DFT results

Crystal & System & Theory & Remark & ΔE per surface charge pair added by NH$_{3}$ uptake, vs. the bare slab (negative if favorable) [eV] \\
\hline
free-standing (011) slab of polar orthorhombic (Pca21) ZrO$_{2}$ with 8 cation layers & c as polar axis, positive polar surface functionalized with NH$_{2}$⁻ and negative one with H⁺, areal density 1 per 38 Å² each & r2SCAN+rVV10 & not checked against measurements; the bare film is only metastable & -2.152 \\